Calculations on monoclinic C2N3Ti5 in C2/m with GFN1-xTB (tight binding) yield a bulk elastic modulus of 249 GPa.
With PET-OMat-S (machine-learned potential), we obtain for rhombohedral Al2PSb in R3m (at 2 GPa) a bulk elastic modulus of 69 GPa.